First-principles data

[r²SCAN] Ca2GeO4 (space group Pnma): maximum over directions of the r2SCAN lattice thermal conductivity (LTC) at 300 K = 8.07 W/mK
[r²SCAN] Tl2AgAl3Si3O12 (space group Cc), temperature: 300: maximum over directions of the r2SCAN lattice thermal conductivity (LTC) at 300 K = 1.12 W/mK, lattice contribution to the thermal conductivity at 300 K (directional average, single isotope per element, r2SCAN + BTE) = 1.05 W/mK, Γ_4ph/Γ_total of heat-carrying phonons at 300 K (r2SCAN, BTE) = 25.7 %, mean free path above which phonons carry half of the heat at 300 K (Boltzmann transport, r²SCAN) = 2.2 nm, κph,a (300 K, r2SCAN BTE) = 1.00 W/mK, r2SCAN lattice thermal conductivity κL in the b direction at 300 K from the phonon Boltzmann equation = 1.05 W/mK